Calculated properties

Calculations on tetragonal MoNi₅Cu₂ (space group I4/mmm, #139) (spin-orbit: if heavy) with r²SCAN yield a logarithmic mean energy of the phonons that couple in r2SCAN, with any correction for spin-orbit coupling of 20.2 meV and a product of λ and the phonons' mean square energy of 165.1 meV². Calculations on the (101) surface of MgBeSn2P4 (space group I-4) with r²SCAN yield a surface energy of 0.79 J/m². With r²SCAN, we obtain for Li2TiN2 (space group P-3m1) a volume of 8.7 Å³ per atom. Calculations on ScIrO4 (space group P21/c) with Meep, on r2SCAN with the gap of HSE06 yield a wire-grid extinction ratio at 248 nm of 15.8 dB and a wire-grid transmittance at 248 nm of 52 %. With r²SCAN, we obtain for Cr3Ir7 (space group Amm2) a volume of 13.7 Å³ per atom. With r²SCAN, we obtain for monoclinic Sc₃NiSi₃ (space group C2/m, #12) a net moment of 0.00 μB per atom. Calculations on cubic Ca₆TiO₈ (space group Fm-3m, #225) with r2SCANh yield an energy of formation of -3.29 eV per atom. Calculations on CrTaO4 (space group I41md) with HSE06, on the structure from r2SCAN+U yield an electronic permittivity of 4.94. Calculations on ZnInAsSe (space group Pmn21) (temperature: 300) with r2SCAN+rVV10 yield a lattice thermal conductivity in its best direction at 300 K by the Boltzmann equation in r2SCAN of 10.46 W/(m K), a mean lattice thermal conductivity with one isotope of each element at 300 K by the Boltzmann equation in r2SCAN of 10.27 W/(m K), a share of the heat-carrying phonons' scattering that is by four-phonon collisions at 300 K by the Boltzmann equation in r2SCAN of 14.1 %, a free path beyond which half of the heat is carried at 300 K by the Boltzmann equation in r2SCAN of 161.2 nm, a lattice thermal conductivity along a at 300 K by the Boltzmann equation in r2SCAN of 10.46 W/(m K) and a lattice thermal conductivity along b at 300 K by the Boltzmann equation in r2SCAN of 10.36 W/(m K). Calculations on rhombohedral Ca₄GeO₆ (space group R-3c, #167) with r²SCAN yield an energy of formation of -2.87 eV per atom. Calculations on the (001) surface of SrCaZn (space group P4/nmm) with r²SCAN yield a work function of 2.78 eV. With HSE06 with independent particles, we obtain for cubic Sr₂AuSb (space group Fm-3m, #225) an electronic permittivity by independent particles on HSE06's bands of 18.79 and an absorption coefficient at 193 nm on HSE06's bands of 102.86 per μm.